Simulation summary

DFT (r2SCAN) gives monoclinic Sc3RhC4 (space group #12) a net magnetization of 0.00 μ_B/atom.

r2SCAN+rVV10 predicts that tetragonal Ho2NiSb4 (space group #115) has a B0 of 80 GPa.

hybrid DFT (HSE06) predicts that CuZn2GaTe4 (space group I-4) has a calculated smallest direct band-gap energy Eg,dir of 1.54 eV.

hybrid DFT (HSE06) gives PdGe2Si21O48 (space group C2) a calculated band gap Eg of 2.12 eV.

the study of a defect (r2SCAN, against HSE06's band edges) predicts that a H interstitial (H_i) in cubic perovskite SrTiO3 has a defect formation energy at mid-gap under the most favorable growth conditions of 0.37 eV.

DFT (r2SCAN) predicts that rhombohedral Mg2Ni3P (space group #166) has a V/N of 12.6 Å3/atom.

DFT (r2SCAN) gives the (11-20) surface plane of rhombohedral Ti3PtN (space group #167) a surface energy of 2.34 J/m2.

band alignment in G0W0 (on r2SCAN's bands) predicts that the (001) surface plane of tetragonal ErVO4 (space group #88) (remark: 4f levels left out) has a G0W0 ionization potential of 8.60 eV, a G0W0 electron affinity of 3.92 eV, a CBM energy above the H⁺/H₂ redox level at pH 7 (G₀W₀) of 0.10 eV, an OER overpotential χ(O₂) supplied by the G₀W₀ valence band edge at pH 7 of 3.34 eV and a min(HER margin, OER margin) at pH = 7 (G0W0, lowest-energy facet) of 0.10 eV.

DFT (r2SCAN) predicts that CsCl-type FeCo has an E_f of -0.22 eV per atom.

DFT (r2SCAN) predicts that the (10-17) surface plane of rhombohedral Zr5BN4 (space group #166) has an E_vac − EF of 3.22 eV.

DFT (r2SCAN) predicts that a neutral vacancy on the Se sublattice (VSe) in trigonal KPd2Se3 (space group #164) has a change in net magnetic moment per vacancy of 0.00 μB.

DFT (r2SCAN) gives Y2Ti3O9 (space group Pnma) a mass density of 4.72 g/cm³, a decomposition energy (negative if stable) of 44 meV/atom and a cohesive energy per atom of 6.96 eV per atom.

DFT (PBEsol) gives tetragonal Ni4Cu5 (space group #139) a V/N of 10.8 Å3/atom.

RPA, on RPBE's structures gives the (001) surface plane of tetragonal MgRuGe (space group #129) (sites: 1) an E_ads(H) from the RPA of -0.01 eV, a RPA adsorption energy of CH3 of 0.47 eV and an E_ads(H) − E_ads(CH3) (RPA) of -0.49 eV.

r2SCAN, harmonic predicts that orthorhombic HfTaN2 (space group #57) has a lowest Γ-point optical phonon frequency (r2SCAN, negative if imaginary) of 113 1/cm, a r2SCAN maximum zone-center phonon frequency without the nonanalytic correction of 657 1/cm, a lowest phonon frequency at cell-doubling wave vectors from r2SCAN (negative values denote imaginary modes) of 76 1/cm, a most negative vibrational frequency with the r2SCAN meta-GGA (0 if all frequencies are real) of 0 1/cm, a highest lattice vibrational frequency from the r2SCAN meta-GGA of 659 1/cm and an average phonon frequency (r2SCAN) of 351 1/cm.

DFT (r2SCAN) gives the (130) surface plane of orthorhombic Ti3InO (space group #63) (remark: on (130), next to Ti) an Ea(H2* dissociation, r2SCAN) of 0.10 eV and a transition-state (TS) energy for H2 splitting at the r2SCAN level of -0.50 eV.